DFT results

When an O atom (bonded to 1 In, 1 Ga and 2 Zn; 3.80 Å from the defect) at an O vacancy (charge 0; the missing O was bonded to 1 In, 1 Ga and 2 Zn; nearest metals Zn at 1.8 Å, Ga at 1.9 Å, In at 2.0 Å, Zn at 2.5 Å and Zn at 3.7 Å) in amorphous InGaZnO4 (cooled at 270 K/ps) is calculated with HSE06 on r2SCAN geometries (remark: such values missed their lab check; a learned potential made the glass), the quadrupole coupling C_Q of ¹⁷O is -2.44 MHz. When the etch step *RuF3 + *F → RuF4(g) (the Ru is an adatom, and takes F from the terrace) on Ru(0001) with 1.0×10¹⁴ F/cm² on its terrace (1.01 nm² surface cell) is calculated with r2SCAN+rVV10 (remark: a structure isn't fully relaxed), the Bader charge of the reacting F atom at the transition state is -0.64 e. We ran harmonic transition-state theory on optB88-vdW//rev-vdW-DF2 on CH₃CH₂OH* dissociation to CH₂CH₂OH* + H* at the (111) surface of copper (remark: the same calculation in rev-vdW-DF2 missed its lab check on barriers) and found that its log10 of the forward rate constant in s⁻¹ (200 °C) is -3.0, its log10 of the forward rate constant in s⁻¹ (300 °C) is -0.5, its log10 of the forward rate constant in s⁻¹ (400 °C) is 1.3, its log10 of the backward rate constant in s⁻¹ (300 °C, per site at unit coverages) is 6.9 and its log10 of the reaction probability per collision from the gas (300 °C) is -11.9. We ran rev-vdW-DF2//r2SCAN+rVV10 on the reaction O-[C3H9Si]* + MoO2Cl2 → O-MoOCl2(O[C3H9Si])* at a full inhibitor layer of hexamethyldisilazane (bound by SiMe3(NHSiMe3) + H* → SiC3H9* + SiC3H11N; 2.8 per nm²) on amorphous SiO₂ with 4.1 OH per 100 Å² of surface (1.45 nm² supercell) (remark: not checked against measurements; one patch of a glass that a learned potential made; the slab has a lower form) and found that its transition-state energy (relative to the separated reactants) is 1.18 eV, its activation barrier (from the adsorbed state) is 1.50 eV and its reaction energy (from the separated reactants to the adsorbed products) is -0.22 eV. We ran harmonic transition-state theory on rev-vdW-DF2 on the surface reaction CCHCHCC_ads → CHCC_ads + CHC_ads over Mo(111) (remark: this method missed its lab check on barriers; a much lower path may exist) and found that its log10 of the forward rate constant in s⁻¹ (200 °C) is 2.0, its log10 of the forward rate constant in s⁻¹ (300 °C) is 4.1, its log10 of the forward rate constant in s⁻¹ (400 °C) is 5.5 and its log10 of the backward rate constant in s⁻¹ (300 °C, per site at unit coverages) is -0.6. We ran HSE06 on r2SCAN geometries on an O atom (bonded to 3 In and 1 Ga; to 3 In without the defect; 2.66 Å from the defect) at interstitial H (charge -1; as H on metal; nearest metals In at 1.8 Å, Zn at 2.1 Å, In at 2.6 Å, Zn at 2.8 Å and In at 3.0 Å) in a-InGaZnO (In:Ga:Zn = 4:1:1) (remark: such values missed their lab check; a learned potential made the glass; usually not the lowest form at this charge) and found that its quadrupole coupling C_Q of ¹⁷O is -1.39 MHz. We ran optB88-vdW//rev-vdW-DF2 on an adsorbed 1,5-COD layer on Rh(111) (1.01 nm² cell, cod: 1,5-cyclooctadiene) (remark: not checked against measurements) and found that its mean adsorption energy per adsorbate (negative if bound) (1.0 per nm²) is -1.95 eV, its mean adsorption energy per adsorbate (negative if bound) (2.0 per nm²) is -1.73 eV and its mean adsorption energy per adsorbate (negative if bound) (3.0 per nm²) is -1.68 eV. When wurtzite AlN co-doped with Ca (12.5% of cation sites) and Sn (12.5% of cation sites) (σ = 0, single SQS configuration, Al₃₆Ca₆Sn₆N₄₈) is calculated with LDA, the static permittivity perpendicular to c (at fixed strain) is 9.48 and the static permittivity along c (at fixed strain) is 11.04. We ran optB88-vdW//rev-vdW-DF2 on the elementary step AlH(CH₃)₂Cl* + ScCl₂* → Al(CH₃)₂Cl* + ScHCl₂* on Al/Sc-terminated Al₃Sc(111) (remark: this method puts whole depositions too far uphill) and found that its reaction energy (each species adsorbed separately) is -0.11 eV. We ran RPBE//r2SCAN+rVV10 on the reaction AlBr* + 2 F* → Al vacancy + AlF2Br(g) at a top Al atom (originally bonded to 5 F) on five-coordinate site of α-AlF₃(011̄2) (1.92 nm² surface cell) (remark: not checked against measurements; a state may be metastable) and found that its desorption energy of the etch product is 2.19 eV. We ran r2SCAN+rVV10 on an inhibitor layer of acetylacetone (enol) (bound by Hacac + OH* → C5H7O2* + H2O) on amorphous HfO2 with 6.7 OH per nm² (1.19 nm² cell, 0.8 molecules per nm²) (remark: one patch of a glass that a learned potential made) and found that its highest occupied level of the slab (relative to vacuum) is -4.82 eV and its lowest unoccupied level of the slab (relative to vacuum) is -2.14 eV. We ran scalar-relativistic r2SCAN on a two-atom system of uncharged V and Zn in free space (lowest electronic state found, positive when Zn carries the partial positive charge) and found that its dipole moment (1.2 Å apart) is -1.17 D, its dipole moment (1.3 Å apart) is -1.52 D, its dipole moment (1.4 Å apart) is -1.94 D, its dipole moment (1.5 Å apart) is -2.20 D, its dipole moment (1.6 Å apart) is -2.17 D and its dipole moment (1.8 Å apart) is -1.51 D. We ran PBEsol on r2SCAN geometries on substitutional Te on the Au site at the maximum of the generalized stacking fault energy (GSFE) curve for 1/6[11-2] slip on the (111) plane in Au [Fm-3m] (remark: not checked against measurements) and found that its segregation energy (on the site nearest the fault plane, negative if bound) is -0.155 eV. We ran r2SCAN on oxygen incorporated interstitially at the coincidence phase boundary between (111)-oriented Al₃Sc and N-terminated, (111)-oriented TiN (ground-state interstitial site, one solute per 0.87 nm² of interface, 1:4 surface-cell match, rotation angle 0°, TiN under -3.4% and -3.4% in-plane strain) (remark: not checked against measurements; an idealized interface, with no sites tried inside the TiN) and found that its segregation energy from an interstitial site in bulk Al3Sc (negative if bound) is -1.07 eV. We ran transition-state theory on ωB97M-V//r2SCAN+rVV10 on the reaction O-H* + Mo(NtBu)2(NMe2)2 → O-Mo(NtBu)2(NMe2)* + HNMe2 (Mo(NtBu)2(NMe2)2 = bis(tert-butylimido)bis(dimethylamido)molybdenum) on amorphous Al₂O₃ with 7.2 OH per 100 Å² of surface (at a gas pressure of 10 Pa, in a 2.22 nm² simulation cell) (remark: r2SCAN+rVV10 missed its lab check on sticking probabilities; includes a surface proton's move; no saddle was found; one patch of a glass that a learned potential made; the path is probably at a poor site; the slab has a lower form) and found that its log10 of the net rate per site in s⁻¹, ignoring competing reactions (150 °C) is 2.4, its log10 of the net rate per site in s⁻¹, ignoring competing reactions (250 °C) is 2.2, its log10 of the net rate per site in s⁻¹, ignoring competing reactions (350 °C) is 1.8 and its log10 of the net rate per site in s⁻¹, ignoring competing reactions (450 °C) is 1.5. We ran r2SCAN molecular dynamics on one impact of a neutral 25 eV Ar atom on rearranged form of amorphous Si3N4 with NH2 and NH (incident along the normal, aimed at a point 0.1 Å from the middle of the widest gap between the top atoms, on a line that passes 1.87 Å from H 2.1 Å below the top and 0.54 Å from N 3.1 Å below the top, slab at 0 K, depths below the host's highest atom, negative above it) (remark: one trajectory, not a mean; a learned potential made the glass) and found that its distance from the projectile to its nearest atom (at 1.2 fs) is 3.29 Å, its distance from the projectile to its nearest atom (at 7.1 fs) is 2.78 Å, its distance from the projectile to its nearest atom (at 13 fs) is 2.34 Å, its distance from the projectile to its nearest atom (at 19.2 fs) is 1.94 Å, its distance from the projectile to its nearest atom (at 24.8 fs) is 1.72 Å and its distance from the projectile to its nearest atom (at 27.8 fs) is 1.79 Å. We ran r2SCAN-D4//ωB97X-D3(BJ) on the gas-phase dissociative electron attachment e⁻ + ZrF4(PH3) → ZrF4⁻ + PH3 (remark: not checked against measurements) and found that its thermochemical threshold energy at 0 K is -0.21 eV. We ran r2SCAN+rVV10 on one Rh atom on free-standing pristine monolayer 1H-MoSe2 (remark: this method missed its lab check) and found that its binding energy (at its deepest site, against the free atom, positive if bound) is 2.70 eV, its energy relative to the free atom (at the transition state for passing through) is -0.71 eV, its energy relative to bulk Rh (at its deepest site) is 3.09 eV and its energy relative to bulk Rh (at the transition state for passing through) is 5.08 eV. We ran r2SCAN on polar orthorhombic (Pca21) Hf0.5Zr0.5O2 with Sn on 6.25% of the cation sites and uncompensated vacancies on 1.56% of the O sites (stress-free, one quasi-random Hf15Zr15Sn2O63 cell, uniform polarization reversal with the polar and spacer layers swapping roles) (remark: not checked against measurements; another path to the same state is lower) and found that its switching barrier is 58.2 meV per formula unit. When gaseous Mo(HCOO)(OH)Br2 is calculated with PW6B95-D3(BJ)//ωB97X-D3(BJ) (remark: the singlet is spin-contaminated, so the true gap may be twice this), the energy of the singlet relative to the triplet is 33.3 kJ/mol. We ran RPBE on r2SCAN geometries on one impact of a neutral 25 eV He atom on bare W(100) (incident along the normal, on a line that passes 0.70 Å from W at the top and 1.64 Å from W 1.5 Å below the top, slab at 0 K, at the moment of the greatest force on the projectile) (remark: not checked against measurements; one trajectory, not a mean) and found that its potential energy (relative to the slab at rest and the projectile far away) is 15.50 eV. When the etch step Cl2(g) → Cl (on 1 Ir) + Cl (on 3 Ir) (Cl2 breaking its Cl-Cl bond) on adsorbate-free Ir(111) (1.02 nm² surface cell) is calculated with r2SCAN+rVV10 (remark: not checked against measurements), the reaction energy (from the separated reactants to the product) is -3.67 eV. When monoclinic (P21/c) Hf0.5Zr0.5O2 with Gd on 12.5% of the cation sites and Ta on 12.5% of the cation sites (stress-free, one quasi-random Hf12Zr12Gd4Ta4O64 cell) is calculated with r2SCAN+rVV10, the effective coordination number of Gd is 6.7, the mean bond length of Gd is 2.275 Å, the effective coordination number of Hf is 6.7, the mean bond length of Hf is 2.132 Å, the effective coordination number of Zr is 6.7 and the mean bond length of Zr is 2.142 Å.